HSE06 run on Sr2MgAg [P4mm] finished: calculated E_gap = 0.00 eV